Simulation summary

Formula & Symmetry & System & Theory & Remark & Energy of formation [eV/atom] & observed \\
\hline
CdIn2Se4 & P-42m & - & LDA & - & -0.54 & - \\
LuScSi$_{2}$O$_{7}$ & C2 & - & SevenNet-l3i5 (machine-learned potential) & - & -3.22 & - \\
Mg$_{2}$SnO$_{2}$Se$_{2}$ & Cm & - & SevenNet-l3i5 (machine-learned potential) & - & -1.37 & - \\
ZrTi$_{2}$N$_{3}$ & Immm & - & PBE & - & -1.67 & - \\
E-phase TiNiSi & - & - & RPBE & doubtful: it includes the strain energy of another functional's geometry & -0.81 & - \\
In2TeSe & R3m & sheet, 1 layer & r2SCAN+D3(BJ) & doubtful: it includes the strain energy of another functional's geometry & -0.48 & - \\
alpha-Si$_{3}$N$_{4}$ & - & - & PBE & - & -1.06 & formation enthalpy -828.9 kJ/mol (α) \\
Hg$_{3}$S$_{2}$Se & Cm & - & PET-OMAD-S (machine-learned potential) & - & -0.19 & - \\
YInSc5N7 & Cm & - & PBE & - & -1.76 & - \\
Sr$_{3}$ZrSn$_{2}$O$_{9}$ & Cmmm & - & revPBE & doubtful: it includes the strain energy of another functional's geometry & -2.37 & - \\
PbHg$_{2}$Zn$_{3}$Se$_{6}$ & Cm & - & PBE & - & -0.46 & - \\
SnHfGe$_{2}$O$_{8}$ & P2 & - & PBEsol & - & -2.17 & - \\
FeNiGe$_{2}$ & Pmn2$_{1}$ & - & PBE & doubtful: it includes the strain energy of another functional's geometry & -0.17 & - \\
GeSiN$_{2}$O & Cm & - & r²SCAN & doubtful: it includes the strain energy of another functional's geometry & -1.20 & - \\
Ge2BiSbSe5 & Cm & - & r²SCAN & doubtful: it includes the strain energy of another functional's geometry & -0.22 & - \\
Hf$_{2}$ZrSi$_{3}$O$_{12}$ & P1 & - & PBEsol & - & -3.03 & - \\
TiSnSe$_{4}$ & P2/m & - & MACE-MPA-0 (machine-learned potential) & doubtful: it includes the strain energy of another functional's geometry & -0.68 & - \\
Zr2Rh2BiSb & R3m & - & revPBE & doubtful: it includes the strain energy of another functional's geometry & -0.85 & - \\
Sn$_{3}$Se$_{4}$S$_{2}$ & P$\bar{1}$ & - & r2SCAN+D3(BJ) & - & -0.48 & - \\
MoAsP & Cm & - & PBEsol & - & -0.44 & - \\
orthorhombic perovskite SrNbO$_{3}$ & - & - & PBEsol & - & -2.98 & - \\
Al$_{6}$As$_{5}$P & P31m & - & AM05 & doubtful: it includes the strain energy of another functional's geometry & -0.41 & - \\
ordered In$_{0.375}$Ga$_{0.625}$Se & Cm & free-standing 2D crystal, 1L & PBE+D3 & doubtful: it includes the strain energy of another functional's geometry & -0.53 & - \\
TaVTe$_{4}$Se$_{4}$ & P2 & - & TPSS & doubtful: it includes the strain energy of another functional's geometry & -0.36 & - \\
AuIn$_{2}$Sn$_{2}$ & Fmm2 & - & PBEsol & - & -0.05 & - \\
ordered Hf$_{0.5}$Ti$_{0.25}$Zr$_{0.25}$Se$_{1.75}$Te$_{0.25}$ & - & free-standing 2D crystal & PBE & doubtful: it includes the strain energy of another functional's geometry & -1.21 & - \\
LaPd$_{5}$ & P6/mmm & - & PBEsol & - & -0.55 & - \\
ordered Sc$_{0.75}$Al$_{0.25}$N & Pmmm & - & r²SCAN & - & -1.93 & - \\
ZrVS$_{4}$ & Pc & - & MACE-MPA-0 (machine-learned potential) & - & -0.99 & - \\
Hf2Sn2S3TeSe4 & Pm & - & r2SCAN+D3(BJ) & - & -0.97 & - \\
ordered Mg$_{0.5}$Zn$_{0.5}$Ge$_{0.5}$Si$_{0.5}$O$_{3}$ & R3 & - & WC & doubtful: it includes the strain energy of another functional's geometry & -2.21 & - \\
B$_{2}$S$_{2}$Te & P$\bar{3}$m1 & - & LDA & doubtful: it includes the strain energy of another functional's geometry & 0.04 & - \\